First-principles data

r2SCAN meta-GGA predicts that Y6Ir5 [I4/mmm] has a density ρ of 10.45 g/cm3, a signed distance to the hull of all other phases (positive above) of 49 meV/atom, a cohesive energy Ec of 6.30 eV atom⁻¹ and a DOS at EF of 0.41 per eV per atom.